Calculated properties

S at the coincidence interface of Mo(110) with Al-terminated α-Al2O3(0001), substituting for Mo on the interface plane, one solute atom per 0.77 nm², matched at 11:4 surface cells, rotated by 7.1°, Al2O3 strained by 2.4% and -3.9% / r2SCAN (remark: not checked against measurements; an idealized interface, with no sites tried inside the Al2O3; the cell's two interfaces act on each other across the thin layer) / segregation energy from substitutional solution in bulk molybdenum (negative when the solute is bound): -2.20 eV
I loss from TaNI$_{2}$* to give TaNI* and I* on the N-terminated (10$\bar{1}$1) facet of epsilon-TaN / rev-vdW-DF2 (remark: this method missed its lab check; an earlier saddle may be higher) / energy barrier for the surface reaction from the adsorbed initial state: 0.02 eV
B1 magnesium oxide, interstitial Fe atom / HSE06 / r$_{min}$(Fe–O), charge state q = +3: 1.81 Å / r$_{min}$(Fe–O), charge state q = +2: 1.79 Å / r$_{min}$(Fe–O), charge state q = +1: 1.77 Å / r$_{min}$(Fe–O), charge state q = 0: 1.74 Å
β-Si3N4 (P63/m), C on N's site next to P on Si's site, charge -1, spin 1/2, on the N site with 3 Si at a mean 1.74 Å, about Cs symmetry, nucleus: N with 2 Si at 1.68 to 1.71 Å and 1 P at 1.82 Å, 1.82 Å from the atom with the most spin, mean of 2 alike / HSE06 (remark: this charge is never the stable one) / a$_{iso}$(¹⁴N): 97.7 MHz / dipolar hyperfine coupling T of ¹⁴N (A∥ = A$_{iso}$ + 2T): 5.95 MHz / C$_{Q}$(¹⁴N): -2.49 MHz / η$_{EFG}$: 0.51 / net unpaired spin inside the atomic Voronoi polyhedron: 0.159 electrons / PAW-sphere s spin population of the atom: 0.031 electrons
α-cristobalite SiO$_{2}$(101) with 4.9 F atoms per nm², ligand transfer F* + HI → I* + HF, which hands I to a top Si atom (originally bonded to 3 O and 1 F), 1.63 nm² cell / ωB97M-V//r2SCAN+rVV10 (remark: not checked against measurements) / initial-state adsorption energy E$_{ads}$ (negative values indicate binding): -0.25 eV / overall reaction energy, separated reactants to separated products: 0.71 eV / ΔE from separated reactants to adsorbed products, prior to desorption: 0.51 eV / desorption energy (E$_{des}$) of the gas-phase product: 0.20 eV
reaction [Pd(NH$_{3}$)(H$_{2}$O)$_{3}$]²⁺ + NH$_{3}$ ⇌ [Pd(NH$_{3}$)$_{2}$(H$_{2}$O)$_{2}$]²⁺ + H$_{2}$O in aqueous solution / ωB97M-V/SMD//B3LYP-D4 with no outer waters (remark: this method missed its lab check; the method's mean absolute error on like measurements is 8.1 log units) / common logarithm of the equilibrium binding constant at 25 °C: 13.2 / standard-state reaction Gibbs free energy (25 °C): -75.1 kJ mol⁻¹
the gas-phase reaction Ga(EtCp) → Ga + EtCp / ωB97M-V//PBE0-D3(BJ) (remark: not checked against measurements) / BDE at 298 K: 338.6 kJ mol⁻¹ / Gibbs free energy change of the reaction at 298 K and 1 bar: 298 kJ mol⁻¹ / Gibbs free energy change of the reaction at 500 K and 1 bar: 269 kJ mol⁻¹ / Gibbs free energy change of the reaction at 700 K and 1 bar: 240 kJ mol⁻¹
CH2 adsorbed on Si-terminated TaSi2(10-12) / rev-vdW-DF2 (remark: the surface itself rearranges) / net Bader charge of the adsorbate: -1.13 e / adsorbate-induced work function change, one adsorbate per 1.53 nm²: -0.14 eV / top harmonic vibrational frequency of the adsorbed species: 3003 1/cm
gaseous Ga(CF3)3, name: tris(trifluoromethyl)gallium / B2GP-PLYP-D3(BJ)//ωB97X-D3(BJ) / vertical ionization potential: 11.78 eV
coherent epitaxial Nb layer on clean MgO(100) / rev-vdW-DF2 (remark: the same calculation in r2SCAN+rVV10 missed its lab check on wetting; the program warned about an electronic state) / cohesive energy per atom of the first monolayer on the substrate, including film–substrate bonding, vs. free atoms (positive = bound): 5.26 eV
amorphous oxide of In and Ga in the atomic ratio 3:1, O atom (bonded to 4 In at 2.22 to 2.31 Å), defect-free, quenched sample 1 / LAK on r2SCAN geometries (remark: such values missed their lab check; a learned potential made the glass) / C_Q (e²qQ/h) of ¹⁷O: 1.31 MHz
interstitial O near the a-Al$_{2}$O$_{3}$/a-InGaZnO$_{4}$ interface, 5.3 Å into the amorphous InGaZnO4 from interface 2, bonded to 1 Ga + 1 O + 1 Zn at charge +2, bonded to 1 Ga + 2 In at charge -2 / HISS (remark: one site in one model; the defect moves or rebonds away from this site; its depth differs with its charge; the same calculation in HSE06 missed its lab check) / effective electron correlation energy, U_eff, of the defect in charge state +1: 0.31 eV
gas-phase dissociative electron attachment e⁻ + AsH(NMe2) → AsH⁻ + NMe2 / ωB97M-V//ωB97X-D3(BJ) (remark: not checked against measurements) / thermodynamic threshold energy at 0 K: 1.30 eV
hcp ruthenium (P6$_{3}$/mmc, No. 194), substitutional Ni dopant / RPBE (remark: the same calculation in PBEsol missed its lab check) / Ω$_{rel}$: -2.2 Å^3 / strain derivative of the formation energy under tensile biaxial strain in the (001) plane: 61 meV/% / formation energy change per unit tensile strain under [100] uniaxial stress: 23 meV/%
N_O defect in a-In-Ga-O (In/Ga = 1/5), at an O site originally bonded to Ga at 1.85 Å, Ga at 1.86 Å, In at 2.18 Å / HSE06 (remark: a learned potential made the glass; not checked against measurements, and a related check on crystals missed; the RPA puts such levels lower in energy; one site in one model) / charge-state transition level (+/-) under the CBM: 0.62 eV
Al (aluminum) (Fm$\bar{3}$m, No. 225), Re_Al at the (111) intrinsic stacking fault / RPBE on rescaled r2SCAN geometries (VASP) (remark: not checked against measurements; the reference site may not be converged) / segregation energy at the site closest to the fault plane (negative = bound): 0.081 eV / segregation energy at the lowest-energy site near the fault (negative = bound): -0.098 eV
adsorbed OH on tetragonal MoSi$_{2}$(112) (Si termination, 14.5 O/nm² preadsorbed), 1.24 nm² cell / rev-vdW-DF2 (remark: this method missed its lab check on clean surfaces; the surface itself rearranges; the layer rearranges into a lower form than its reference; the layer has a lower arrangement that the search missed; may include a further rebuilding of the surface) / formation energy referenced to gas-phase H$_{2}$O and H$_{2}$: -1.02 eV / E$_{ads}$ − E$_{ads}$(clean surface), positive if weaker: 0.32 eV
gas-phase dissociative electron attachment e⁻ + ZnEtF → ZnF + C2H5⁻ / ωB97M-V//ωB97X-D3(BJ) (remark: not checked against measurements) / thermodynamic threshold energy at 0 K: 3.25 eV
anatase titanium dioxide, Ti-site Si, with the pure elements as reservoirs / r2SCAN with HSE06 band edges (remark: not checked against measurements) / defect formation energy E^f for a mid-gap Fermi level: 2.00 eV / defect charge state q (E$_{F}$ at midgap): 0.00 e
initially unpassivated NiAl(110) with oxygen adsorbed to an areal density of 17.3 atoms/nm², reaction H2O(g) → O(surface) + H2(g), 0.92 nm² cell / r2SCAN+rVV10 (remark: this method missed its lab check; a rebuilt layer, which a real surface needn't reach; r2SCAN+rVV10's magnetism here may be an artefact) / mean energy change of the reaction on going from zero to this coverage: -1.69 eV
w-aluminum nitride, Al-site P / DD-RSH-CAM (remark: a further charge may be stable) / highest thermodynamically stable charge state: 2 e
graphite(0001), one impact of a neutral 14 eV Ar atom, incident at 45° from the normal, on a line that passes 1.90 Å from C at the top and 0.92 Å from C at the top, slab at 0 K, depths below the host's highest atom, negative above it / r2SCAN molecular dynamics (remark: one trajectory, not a mean) / nearest-neighbor distance of the projectile at t = 1.3 fs: 3.46 Å / nearest-neighbor distance of the projectile at t = 9.2 fs: 2.94 Å / nearest-neighbor distance of the projectile at t = 17.2 fs: 2.50 Å / nearest-neighbor distance of the projectile at t = 25.5 fs: 2.20 Å / nearest-neighbor distance of the projectile at t = 35 fs: 2.01 Å / nearest-neighbor distance of the projectile at t = 46.4 fs: 2.30 Å
zinc-blende InSb (F-43m), Sn on In's site / DD-RSH-CAM (remark: this method missed its lab check) / highest thermodynamically stable charge state: 1 e / lowest thermodynamically stable charge state: 0.00 e
B substituting for Si at the coincidence interface of C54 TiSi2(001) with Si-terminated 3C-SiC(111), one solute atom per 0.59 nm², matched at 3:7 surface cells, rotated by 10.7°, SiC strained by 1.6% and 1%, with a the shortest axis and c the longest / RPBE (remark: the same calculation in r2SCAN missed its lab check; an idealized interface, with no sites tried inside the SiC) / Rice-Wang ΔW$_{sep}$ per solute, solute retained on the cleaved TiSi$_{2}$ surface (< 0 embrittling): -0.73 eV